Calculated properties

crystal optics for second-harmonic generation (r²SCAN's bands, shifted to HSE06's gap) gives TlPb(CO3)F in P-6m2, hexagonal (wavelength: 1064) an optical birefringence at 1064 nm of 0.115 and a short-wavelength phase-matching limit of the SHG output of 396 nm. r2SCAN gives rutile-type ZrO2 an effective mass of electrons of 0.99 m0.